Calculated properties

[DFT-HSE06] a Si dangling bond (backed by three O) with Al in place of the Si near the interface of SiO2 on Si0.75Ge0.25(110) strained to Si, 4.3 Å into the amorphous SiO2 from interface 2 (remark: one site in one model; shallow levels aren't counted): equilibrium defect charge state across the full band gap of Si₀.₇₅Ge₀.₂₅ = 0.00 e